| Crystal | Symmetry | System | Method | Electron affinity (EA) [eV] |
|---|---|---|---|---|
| BaBiClO2 | Cmcm | (100)-oriented surface, 8.7 Å slab | HSE06 | 2.79 |